{"compound": "WPt5", "space_group": "Cmmm", "system": "(010) surface, 11.7 Å film", "method": "HSE06 hybrid DFT", "density of states N(E) averaged over approximately E_F ± 0.2 eV [states/eV per atom]": 0.638}
{"compound": "IrPdZnSn", "space_group": "I-4m2", "system": "(100) surface, 6.2 Å film", "method": "DFT-LDA", "density of states N(E) averaged over approximately E_F ± 0.2 eV [states/eV per atom]": 0.482}
{"compound": "Sn2AsTe", "space_group": "R3m", "system": "(11-20) surface, 6.1 Å film", "method": "SCAN+rVV10", "electron work function [eV]": 4.76}
{"compound": "IrCo6Ni", "space_group": "P-6m2", "system": "neutral vacant cobalt site (site 1 of 2), simulation box of 24 atoms", "method": "HSEsol", "remark": "doubtful: the run may have ended in a false, metastable or unconverged electronic or spin state", "density of states N(E) averaged over approximately E_F ± 0.4 eV [states/eV per atom]": 0.335, "electron spin polarization in an energy window around E_F [%]": -34.50, "M_tot per cell [μB]": 38.94, "max. atomic spin moment m_s [μB]": 2.190}
{"compound": "LaPdSn", "space_group": "Pnma", "system": "(001) surface, 4.0 Å film", "method": "optB88-vdW", "electron work function [eV]": 2.47}
{"compound": "Ti4WMn5", "space_group": "P4/mmm", "system": "(101) facet, 11.6 Å slab", "method": "MACE-MPA-0 (machine-learned potential)", "surface formation energy [J/m^2]": 2.56}
{"compound": "Sr2Al3", "space_group": "Cmcm", "method": "DFT (PBEsol)", "enthalpy of formation [eV per atom]": -0.19}
{"compound": "NiCuAl2", "space_group": "Fm-3m", "system": "(110) facet, 4.1 Å slab", "method": "r2SCAN meta-GGA", "remark": "doubtful", "density of states N(E) averaged over approximately E_F ± 0.2 eV [states/eV per atom]": 0.309}
{"compound": "MnGa", "space_group": "R-3m", "system": "Mo substituting for Mn (site 1 of 3), 1 in 13", "method": "DFT (PBEsol)", "density of states N(E) averaged over approximately E_F ± 0.4 eV [states/eV per atom]": 0.822, "electron spin polarization in an energy window around E_F [%]": 11.16, "M_tot per cell [μB]": 21.97, "max. atomic spin moment m_s [μB]": 2.082}
{"compound": "In5Al2NP6", "space_group": "Cm", "method": "HSE06 hybrid DFT", "remark": "doubtful: it includes the strain energy of another functional's geometry", "enthalpy of formation [eV per atom]": -0.34}
{"compound": "SiGe3O8", "space_group": "P-4", "method": "r2SCAN meta-GGA", "E_onset (α = 10 μm⁻¹) [eV]": 5.724, "optical reflectivity at a wavelength of 589 nm [%]": 5.452, "refractive index at 589 nm": 1.609, "k (589 nm)": 0.000, "refractive index at 193 nm": 1.928, "k (193 nm)": 0.433}
{"compound": "NbW2S4Te2", "space_group": "P1", "method": "r2SCAN meta-GGA", "density of states N(E) averaged over approximately E_F ± 0.4 eV [states/eV per atom]": 0.389}
{"compound": "CsBeF3", "space_group": "P2_12_12_1", "system": "(001) facet, 12.9 Å slab", "method": "HSE06 hybrid DFT", "CBM depth below vacuum [eV]": 0.47}
{"compound": "HfSnS3Se", "space_group": "Imm2", "system": "substitutional bromine impurity at the sulfur site (site 1 of 3), substitution level 1/12", "method": "HSE06 hybrid DFT", "remark": "doubtful: it includes the strain energy of another functional's geometry", "ΔE_sub [eV]": -0.41}
{"compound": "Ba3Mg2", "space_group": "P4/mmm", "system": "(110) surface, 9.1 Å film", "method": "MS-PBEl", "theoretical energy band gap [eV]": 0.00}
{"compound": "DyNi4Cd", "space_group": "F-43m", "method": "DFT (PBEsol)", "remark": "not the ground state", "density of states N(E) averaged over approximately E_F ± 0.4 eV [states/eV per atom]": 1.659, "electron spin polarization in an energy window around E_F [%]": -55.60, "max. atomic spin moment m_s [μB]": 4.830}
{"compound": "Ti6TaIn5", "space_group": "Cmmm", "method": "BEEF-vdW", "remark": "doubtful: it includes the strain energy of another functional's geometry", "enthalpy of formation [eV per atom]": -0.07}
{"compound": "Ca2Zn4InGa3", "space_group": "P-4m2", "system": "neutral Zn vacancy (site 3 of 3), 30-atom cell, from the pure elements", "method": "SG4", "remark": "doubtful: it includes the strain energy of another functional's geometry", "ΔE_f [eV]": 0.76}
{"compound": "GaAl5As4Sb2", "space_group": "P2", "system": "neutral antisite gallium on the arsenic sublattice (site 1 of 3), 24-site supercell, all Δμ = 0 relative to the elemental phases", "method": "SevenNet-0 (machine-learned potential)", "ΔE_f [eV]": 1.53}
{"compound": "In2AlPAs2", "space_group": "P-3m1", "system": "(10-10) surface, 6.7 Å film", "method": "r2SCAN meta-GGA", "theoretical energy band gap [eV]": 0.00}
{"compound": "CaLaZnIn", "space_group": "F-43m", "system": "substitutional lead impurity at the indium site, substitution level 1/8", "method": "DFT (PBEsol)", "density of states N(E) averaged over approximately E_F ± 0.4 eV [states/eV per atom]": 0.627}
{"compound": "SnPo", "space_group": "F-43m", "system": "(110) facet, 10.2 Å slab", "method": "HSE12", "theoretical minimum vertical band gap [eV]": 1.365}
{"compound": "Mg5ZnGa6", "space_group": "Immm", "system": "(001) facet, 6.3 Å slab", "method": "DFT (PBEsol)", "density of states N(E) averaged over approximately E_F ± 0.2 eV [states/eV per atom]": 0.504}
{"compound": "Al4AsSb3", "space_group": "I-42m", "system": "neutral vacant arsenic site, simulation box of 32 atoms", "method": "DFT (PBEsol)", "remark": "doubtful", "M_tot per cell [μB]": 0.304, "max. atomic spin moment m_s [μB]": 0.040}
{"compound": "CsSbF4", "space_group": "C2", "system": "substitutional bromine impurity at the fluorine site (1-fold site), substitution level 1/16", "method": "r2SCAN+D3(BJ)", "ΔE_sub [eV]": 2.40}
{"compound": "RbK2Bi", "space_group": "P-6m2", "system": "(11-20) facet, 9.3 Å slab", "method": "r2SCAN+D4", "CBM depth below vacuum [eV]": 2.62}
{"compound": "MoMnFeAl", "space_group": "F-43m", "system": "substitutional titanium impurity at the manganese site, substitution level 1/8", "method": "r2SCAN meta-GGA", "cell parameter a [Å]": 6.057, "average bond length at the dopant site (8 nearest neighbors) [Å]": 2.646, "atomic volume change ΔΩ/Ω_0 [%]": 12.99}
{"compound": "CdHgSe2", "space_group": "Cm", "system": "(010) surface, 4.3 Å film", "method": "r2SCAN meta-GGA", "CBM depth below vacuum [eV]": 3.98}
{"compound": "BaSr", "system": "(10-10) film, about 11 Å thick, with Eu for the outermost Ba", "method": "DFT (PBEsol)", "density of states N(E) averaged over approximately E_F ± 0.2 eV [states/eV per atom]": 1.532, "electron spin polarization in an energy window around E_F [%]": 9.89, "max. atomic spin moment m_s [μB]": 7.195}
{"compound": "SrRuZnP", "space_group": "P4/nmm", "method": "HSE06 hybrid DFT", "density of states N(E) averaged over approximately E_F ± 0.2 eV [states/eV per atom]": 0.330}
{"compound": "ZrBi", "space_group": "P2_13", "system": "neutral native zirconium interstitial, 32-atom supercell, Zr-rich conditions", "method": "DFT-LDA", "ΔE_f [eV]": 4.33}
{"compound": "Cd3B2O6", "space_group": "P-1", "system": "neutral B vacancy (site 1 of 2), 44-atom cell, from the pure elements", "method": "r2SCAN+D3(BJ)", "remark": "doubtful: it includes the strain energy of another functional's geometry", "ΔE_f [eV]": 9.28}